First-principles data

We ran rev-vdW-DF2 on the dissociation of adsorbed MoO₂Cl₂ into adsorbed MoOCl₂ and O on H-precovered Mo(110) (5.3 H atoms per nm²) (periodic surface cell of 1.12 square nanometres) and found that its length of the breaking Mo-O bond in the transition state is 3.15 Å, its rigid-slab imaginary frequency at the first-order saddle point, given as a positive number is 24 1/cm, its net adsorbate charge at the transition state from Bader analysis is -2.29 e and its zero-point energy correction to the forward activation energy is -0.01 eV.